DFT results

HoTeI [Pmmn, no. 59]; r2SCAN+rVV10; enthalpy of formation: -1.64 eV atom⁻¹
iridium germanide (Ir2Ge3) [R-3c, no. 167]; r²SCAN; enthalpy of formation: -0.24 eV atom⁻¹
titanium tantalum niobium boride (Ti2TaNb2B6) [Cmmm, no. 65]; r²SCAN; enthalpy of formation: -0.92 eV atom⁻¹
V4CrMn5 [P4/mmm]; r²SCAN; enthalpy of formation: -0.18 eV atom⁻¹